First-principles data

Crystal & Symmetry & System & Theory & Result \\
\hline
tetragonal ordered Ta0.5Nb0.5 & P4_2/mmc & (112) face & r2SCAN & work function Φ 3.90 eV \\
Na2CuIn3Hf3S12 & P-1 & - & HSE06 & calculated minimum vertical gap between the valence and conduction bands 2.10 eV \\
orthorhombic YPd5In & Cmmm & (010) face, slab: large & RPBE & RPBE ΔE_ads(*O) 1.92 eV \\
As2S3 & P63cm & - & r2SCAN+rVV10 & minimum energy separation to the next conduction band for states near the CBM 0.00 eV; electron effective mass in the lightest direction 0.80 m_0; heaviest principal electron mass 1.65 m_0; absolute CBM offset between spin channels 0.00 eV; energy of the next band above the CBM at the same k-point, relative to the CBM 0.14 eV; minimum splitting between the top two valence bands near the VBM 1.01 eV \\
orthorhombic Ge2MoO6 & Pbcn & - & r2SCAN+U & G-modulus 126 GPa; Young's modulus (Y) 325 GPa \\
Cs3V13O28F12 & I-43m & - & r2SCAN & incompressibility 19 GPa \\
MgAl2TeSeS2 & R3m & Mg on Al's site & the study of a defect (r2SCAN+rVV10, against HSE06's band edges, with one trapped carrier's self-interaction removed) & defect formation energy at mid-gap under the most favorable growth conditions 0.25 eV \\
cubic FeRh2Cu & Fm-3m & - & r2SCAN & ρ 10.41 g/cm3; E_compound − E_competing phases 53 meV atom⁻¹; cohesive energy (E_coh) 4.94 eV/atom; D(EF) 0.74 per eV per atom \\
trigonal Ti35N36 & P-31m & - & r2SCAN & total magnetic moment per atom 0.00 μ_B/atom \\
orthorhombic IrSiP & Pmn2_1 & - & r2SCAN & ρ 9.17 g/cm3; E_compound − E_competing phases 81 meV atom⁻¹; cohesive energy (E_coh) 5.69 eV/atom \\
NaSrCaSiO4F & P21/c & - & r2SCAN & atomic volume 13.7 A^3/atom \\
ZrTi2O6 & P1 & - & HSE06 & calculated band gap 4.44 eV \\
monoclinic ZnGaAl2SiN5 & P2_1 & (101) face & r2SCAN & γ_surf 2.15 J/m2 \\
rhombohedral Bi3SbTe6 & R-3m & - & r2SCAN+rVV10 & G-modulus 19 GPa; Young's modulus (Y) 47 GPa \\
rhombohedral NiCu4Sb2 & R-3m & - & r2SCAN & atomic volume 17.8 A^3/atom \\
AlGeO2(AsO4) & P1 & - & r2SCAN & heat of formation -2.00 eV/atom \\